First-principles data

Task: estimate the DFT-PBEsol result for BaGe4O9 (P321) (+1.6% biaxial strain in the (11-20) plane, other dimensions held) (remark: without LO-TO splitting).
Answer: highest optical phonon frequency at Γ 859 cm⁻¹

Task: estimate the MACE-MPA-0 (machine-learned potential) result for Pb3SeTe2 (No. 164).
Answer: atomic volume 33.6 A^3/atom

Q: What does rVV10 give for C8H7BrO2 (No. 2) (remark: doubtful: the cell isn't fully relaxed)?
A: The hole effective mass (harmonic mean over directions) is 2.942 m_e.

Q: What does DFT-PBEsol give for WMn4Al (F-43m)?
A: The incompressibility is 238 GPa.

Q: What does mBEEF give for the Cr-Al compound CrAl (No. 227)?
A: The atomic volume is 13.7 A^3/atom.

Task: estimate the hybrid DFT (HSE06) result for Pb4SbBr5 (No. 12).
Answer: computed smallest direct gap 1.520 eV and hole effective mass (harmonic mean over directions) 0.241 m_e

Task: estimate the DFT (r2SCAN) result for Sr3MoO6 (strontium molybdenum oxide) (No. 14) (at a pressure of 2 GPa).
Answer: first-shell O bond distance (max.) 1.939 Å and dilatation ΔV/V -1.633 %

Task: estimate the PET-OMat-S (machine-learned potential) result for the Zr-Ir-Zn compound ZrIrZn5 (No. 123) (remark: without LO-TO splitting).
Answer: highest optical phonon frequency at Γ 245 cm⁻¹